{"compound": "substitutional S on the Si site with added H near the SiO2/Si(001) interface", "system": "4.0 Å deep in Si, measured from interface 1", "method": "DFT-HSE06", "remark": "one site in one model; not checked against measurements", "binding energy ΔE_b at E_F − E_V(Si) = 0 (reference: H interstitial 7.1 Å into the Si, positive for a bound state) [eV]": 1.33, "energy gained on trapping H from an interstitial site 7.1 Å deep in the Si with E_F at Si midgap [eV]": 2.06, "energy gained on trapping H from an interstitial site 7.1 Å deep in the Si with E_F at the bottom of the Si conduction band [eV]": 1.74}